DFT results

1. K3VO4 (I-42m), (100) surface, 11.1 Å film: DFT (r2SCAN) ionisation energy 4.8 eV
2. Ge₃SeTe₂ (P3m1, trigonal), (112̄0) surface plane, 4.1 Å thin film: hybrid DFT (HSE06) ionisation energy 5.2 eV
3. La₂PtN₂ (I4/mmm, tetragonal), (110) surface plane, 10.5 Å thin film: DFT (r2SCAN) ionisation energy 2.8 eV
4. VPt₃S₂Se₆ (Pm, monoclinic), 2D slab, 1 ML: HSE12s ionisation energy 6.0 eV
5. FeSbSe (P21/c), (100) surface, 11.3 Å film: hybrid DFT (HSE06) ionisation energy 5.2 eV
6. ZrSn₄S₁₀, phosphorus on the sulfur site (site 2 of 5) in a sheet, 1 in every 20 substituted: HISS (remark: doubtful) ionisation energy 7.1 eV
7. LiMgBN2 (I-4m2), (100) surface, 3.8 Å film: revTPSS ionisation energy 4.7 eV
8. Pt₃TeS₄Se (R3, rhombohedral), 2D slab, 2 monolayers: HSE06+D3 (remark: doubtful) ionisation energy 4.9 eV
9. RbTlS (P3m1), (11-20) surface, 10.7 Å film: HISS ionisation energy 4.4 eV
10. lisiguangite (CuPtBiS₃), (001) surface plane, 18.7 Å thin film: r2SCAN+D3(BJ)-ATM+SOC ionisation energy 5.0 eV
11. HfPdSi (P2₁/m, monoclinic), (010) surface plane, 3.9 Å thin film: rev-vdW-DF2 ionisation energy 4.7 eV
12. K₃BAs₂ (C2/c, monoclinic), (110) surface plane, 19.0 Å thin film: HLE16 ionisation energy 3.5 eV
13. B-Ta₂O₅ (C2/c, monoclinic), (001) surface plane, 8.1 Å thin film: DFT-PBEsol ionisation energy 8.4 eV
14. Mo₂SSeTe₂, neutral molybdenum vacancy (next to 1 S, 2 Se and 3 Te) in a sheet, 36 atoms/cell: r2SCAN+D3(BJ) (remark: doubtful) ionisation energy 5.0 eV
15. Sb6Se4Te5 (C2/m), sheet, 1 layer: HISS ionisation energy 5.3 eV
16. GaAl₃N₂P₂ (P3m1, trigonal), (112̄0) surface plane, 7.0 Å thin film: r2SCAN+rVV10 ionisation energy 5.5 eV